Al-doped rutile TiO$_2$ with 2 Al replacing Ti and 1 O vacancy per 16 formula units, epitaxial (110) film at a biaxial strain of +1%, most stable of the arrangements tested, Cm phase by DFT-LDA (remark: not checked against measurements; the rutile cell can't hold a distortion that may lower it; for one orientation of the dopants) → calculated energy gap 1.93 eV
the aqueous cleavage of the Si-N bond of Si(NH2)2F-NH2 (a cluster model of silicon nitride) by acid hydrolysis with H3O⁺, 3 further explicit waters, etchant at 1 mol/L, associative path by ωB97M-V/C-PCM//B3LYP-D4 (remark: this method missed its lab check; the vibrations don't confirm a saddle) → Gibbs energy change from the isolated reactants to the fourth transition state (silicon–oxygen bond formation) at 25 °C -42.2 kJ/mol
Lu-doped rutile TiO$_2$ with 2 Lu replacing Ti and 1 O vacancy per 12 formula units, lowest arrangement found, stress-free, space group Pm, the ideal rutile cell's axes a ≤ b, single domain at 0 K and fixed strain by DFT (PBEsol) (remark: the same calculation in r2SCAN+rVV10 missed its lab check; the rutile cell can't hold a distortion that may lower it; the cell is polar, so this may be a frozen ferroelectric's response; undoped rutile TiO2 comes out much too soft) → ⟨ε$_s$⟩ 47.8, static κ along the a axis 44.5, static dielectric constant along b 44.5, static k value in the c direction 54.5
gas-phase dissociation SiCl2(PMe3)⁻ → SiCl(PMe3) + Cl⁻ by ωB97M-V//ωB97X-D3(BJ) (remark: not checked against measurements) → dissociation energy D_0 0.87 eV